First-principles data

Ni$_{3}$Co (P6$_{3}$/mmc) (+2.4% biaxial strain parallel to (0001)) was studied in PBEsol+SOC, where its net magnetic moment μ equals 0.9 Bohr magnetons per atom. Experiment gives unstrained Co0.25Ni0.75 (alloy, Fm-3m) a saturation moment per atom of 0.89 μB. Within r²SCAN, NiPtFe2N (P4/mmm, No. 123) (at a pressure of 10 GPa) is found to have a net magnetic moment μ of 1.3 Bohr magnetons per atom. NpS$_{2}$ (P4/nmm) was studied in HISS, where its net magnetic moment μ equals 1.3 Bohr magnetons per atom. NiAu (R$\bar{3}$m) was studied in LDA, where its net magnetic moment μ equals 0.2 Bohr magnetons per atom.